Crystal & Space group & Theory & Remark & Excess enthalpy over a mechanical mixture of Fm-3m MnRh2Al and Fm-3m MnRh2Si [meV/atom] \\
\hline
Mn2Rh4AlSi & P4/mmm & SOGGA & doubtful: it includes the strain energy of another functional's geometry & -28.70 \\